Calculated properties

When a V$_{S}$ (q = 0) center (site 2 of 2) in NaS (space group P31m, No. 157) (simulation box of 36 atoms) is calculated with GGA-PBEsol, the computed widest band gap in the vicinity of the Fermi level is 1.075 eV and the computed energy gap between occupied and unoccupied states is 1.075 eV.
We ran optB88-vdW on a (010)-oriented Al$_4$TaTi surface (space group Amm2, No. 38) (7.7 Å thick) and found that its electronic density of states near the Fermi level (within about 0.2 eV) is 0.492 states/eV per atom.
When a (11-20)-oriented ordered Ga$_{0.4}$Al$_{0.6}$As surface (space group Cm, No. 8) (8.0 Å thick) is calculated with DFT-LDA (remark: doubtful: it includes the strain energy of another functional's geometry), the surface energy γ is 0.9 J m-2.
We ran GGA-PBEsol on TiSi$_2$O$_6$ (space group C2, No. 5) and found that its highest Gamma-point phonon wavenumber of the calculated cell is 1093 cm^-1 and its alloy formation enthalpy from the P3221 parent compounds SiO$_2$ and TiO$_2$ is 5.734 meV/atom.
When a Bi$_{Sn}$ center (next to 4 Ge) in ordered Sn$_{0.5}$Ge$_{0.25}$Si$_{0.25}$ (space group P3m1, No. 156) (1-in-16 replacement) is calculated with SevenNet-l3i5 (machine-learned potential), the substitution energy is 0.6 eV.
When a Se$_{Mo}$ (q = 0) center (site 1 of 3) in ordered W$_{0.25}$Mo$_{0.75}$Se$_2$ (space group Pmm2, No. 25) (simulation box of 24 atoms) is calculated with GGA-PBEsol (remark: doubtful: the moment doesn't fit the electron count, so bands are partly filled on this k-mesh), the total spin magnetic moment of the cell is 0.766 μ_B and the max. atomic spin moment m$_s$ is 0.400 μ_B.
When HPbOBr (space group Pnma, No. 62) is calculated with GGA-PBEsol, the mean atomic volume is 18 Å3/atom.
When a (0001)-oriented alpha-quartz SiO$_2$ surface (7.3 Å thick) is calculated with WC, the valence band maximum below the vacuum level is 8.2 eV. When SiO2 (amorphous) is measured, the ionisation energy is 9.4 eV.
When the (001) surface of ReSi (space group P213) (9.5 Å film) is calculated with GGA-PBEsol, the average nearest-neighbor distance is 2.435 Å, the slab thickness d between the centres of the outermost atoms is 8.152 Å and the minimum nearest-neighbour distance is 2.371 Å.
When a Ga$_{Si}$ center (site 2 of 2) in ZrHfSi$_2$O$_8$ (space group I-4m2, No. 119) (1-in-6 replacement) is calculated with SevenNet-l3i5 (machine-learned potential), the substitution energy is 5.5 eV.
When GaInPAs (space group R3m, No. 160) is calculated with revPBE+D3(BJ) (remark: doubtful: it includes the strain energy of another functional's geometry), the formation energy per atom is -0.2 eV/atom.
When IrAl$_3$ (space group P6$_3$/mmc, No. 194) is calculated with GGA-PBE, the lattice parameter a is 5.449 Å and the length of lattice vector c is 4.543 Å. Experimentally, it has c = 7.756 Å (Na3As type).
When a neutral Th vacancy in Th2Co17 (space group R-3m) (38-atom cell, Co-rich) is calculated with r2SCAN meta-GGA, the E$_f$ is 3.5 eV.
We ran rev-vdW-DF2 on a sheet of In2TeSe (space group Cm) (1 layer) and found that its formation energy per atom is -0.3 eV/atom.
We ran GGA-PBEsol on a Nb$_{Ti}$ center in Ti$_2$CSn MAX phase (biaxially strained by +1.6% in the ordered crystal's own (0001) plane, 1 out of 16) (remark: doubtful) and found that its substitution energy is 0.5 eV.
When SnTiHf$_2$S$_8$ (space group Cm, No. 8) is calculated with vdW-DF-cx (remark: doubtful: the gap is so narrow that the bands may be inverted), the electron effective mass m* is 0.50 m_e.
We ran DFT-LDA on a (10-10)-oriented Nb$_2$Ta$_2$BC surface (space group P-3m1, No. 164) (10.8 Å thick) and found that its average nearest-neighbor distance is 2.167 Å, its slab thickness d between the centres of the outermost atoms is 9.339 Å and its minimum nearest-neighbour distance is 2.087 Å.
When the (100) surface of Hf3Ge2 (space group P4/mbm) (7.1 Å film) is calculated with GGA-PBE (remark: doubtful: it includes the strain energy of another functional's geometry), the surface energy γ is 2.2 J m-2.
We ran PBE0 on a Hf$_{Sc}$ center in CoScLiH$_5$ (space group P4/nmm, No. 129) (1-in-4 replacement) and found that its computed widest band gap in the vicinity of the Fermi level is 0.742 eV and its computed energy gap between occupied and unoccupied states is 0.000 eV.
We ran GGA-PBEsol on the (100) surface of MgGeO3 (space group C2/m) (6.2 Å film) and found that its average nearest-neighbor distance is 1.819 Å, its slab thickness d between the centres of the outermost atoms is 6.046 Å and its minimum nearest-neighbour distance is 1.752 Å.
When a freestanding sheet of Hf$_3$S$_5$Se (space group R3, No. 146) (layer number N = 1) is calculated with PBE+D3(BJ), the valence band maximum below the vacuum level is 6.2 eV.
We ran GGA-PBEsol on SnHfSe$_4$ (space group I4$_1$/a, No. 88) and found that its formation energy per atom is -0.7 eV/atom.
When Nb$_2$LiNaO$_6$ (space group R3, No. 146) is calculated with HSE06 hybrid DFT, the computed band gap is 4.6 eV.
We ran r2SCAN meta-GGA on a (001)-oriented Si surface (space group C2/m, No. 12) (H-capped slab of thickness 17.3 Å) and found that its valence band maximum below the vacuum level is 5.0 eV.
When a V$_{Sr}$ (q = 0) center (17-fold site) in Zn$_4$Sr$_3$Sb$_4$ (space group C2/m, No. 12) (simulation box of 33 atoms) is calculated with GGA-PBEsol, the average outward breathing displacement of the defect's nearest neighbours is -0.058 Å and the largest host-atom relaxation distance is 0.277 Å.
When a freestanding sheet of BiLiCl$_2$Br$_2$ (space group Cmmm, No. 65) (2-layer slab) is calculated with PBE+D3(BJ), the valence band maximum below the vacuum level is 6.8 eV.
When W3GeSi5 (space group Fmm2) is calculated with PW91, the electronic density of states near the Fermi level (within about 0.4 eV) is 0.158 states/eV per atom.
When ordered WGe$_{0.8}$Si$_{1.2}$ (space group P1, No. 1) is calculated with GGA-PBEsol, the electronic density of states near the Fermi level (within about 0.4 eV) is 0.180 states/eV per atom.
We ran RPBE on Al$_6$As$_5$P (space group P31m, No. 157) and found that its direction-averaged optical dielectric constant is 9.029.
When ordered Sn$_{0.5}$Si$_{0.5}$O$_2$ (space group Cmmm, No. 65) is calculated with MACE-MPA-0+D3(BJ) (machine-learned potential), the mean atomic volume is 10 Å3/atom.
When a (110)-oriented Ru$_2$VY surface (space group P4/mmm, No. 123) (6.5 Å thick) is calculated with GGA-PBEsol, the average nearest-neighbor distance is 2.568 Å, the slab thickness d between the centres of the outermost atoms is 5.240 Å and the minimum nearest-neighbour distance is 2.431 Å.
When the (100) surface of Zr4PtZn (space group C2/m) (5.4 Å film) is calculated with DFT-LDA (remark: doubtful: the cell's symmetry or starting geometry may have kept it from a lower structure), the average nearest-neighbor distance is 2.741 Å, the slab thickness d between the centres of the outermost atoms is 3.140 Å and the minimum nearest-neighbour distance is 2.720 Å.